DFT results

[r2SCAN+rVV10] MgSn24S53 in Cm: volume = 24.2 Å³ per atom
[r2SCAN] monoclinic barium aluminum selenide Ba2Al2Se5 in P2_1/c, No. 14: density = 4.47 g/cm³, energy above competing phases = 32 meV/atom, cohesive energy = 4.35 eV/atom
[r2SCANh] VO2F in P1: calculated band gap = 3.20 eV
[r2SCAN+rVV10] cubic scandium carbide Sc4C3 in I-43d, No. 220: formation energy = -0.67 eV per atom